Calculated properties

- reaction CH2CHCH* → C2H2* + CH2* on Si-terminated IrSi(011) (axes b < a < c): optB88-vdW//rev-vdW-DF2 (remark: the same calculation in rev-vdW-DF2 missed its lab check) barrier height from the adsorbed reactant to the transition state 1.57 eV
- Ta(CH3O) adsorbate on TaSi2(10-12), Si-terminated: optB88-vdW//rev-vdW-DF2 (remark: the same calculation in rev-vdW-DF2 missed its lab check) formation energy relative to Ta(s), CH4(g), H2O(g) and H2(g) -0.39 eV
- the gas-phase dissociation Hf(NMe2)3(OH) → Hf(NMe2)2(OH) + NMe2: PBE0-D3(BJ)//ωB97X-D3(BJ) (remark: not checked against measurements) bond dissociation energy D_0 3.91 eV
- amorphous phase of In-Ga-Zn-O with 3:1:2 cation stoichiometry, O atom (bonded to 3 In and 1 Ga; 3.06 Å from the defect) at an O vacancy (charge 0; the missing O was bonded to 1 In, 1 Ga and 2 Zn; nearest metals Ga at 1.7 Å, Zn at 1.8 Å, Zn at 1.9 Å, In at 2.6 Å and Ga at 3.3 Å): DFT-r2SCAN (remark: not checked against measurements; a learned potential made the glass; with the core hole its sign may differ) initial-state contribution to the O 1s binding energy shift from the average over O atoms in the defect-free film 0.19 eV, change in the atom's initial-state O 1s binding energy on introducing the defect -0.13 eV